DFT (r2SCAN) run on VCr14Mn in Cmmm, #65 finished: mean atomic volume = 13.0 Å³ per atom
r2SCAN+rVV10 run on Y8GeTe3S3 in R-3m, #166 finished: mean atomic volume = 26.1 Å³ per atom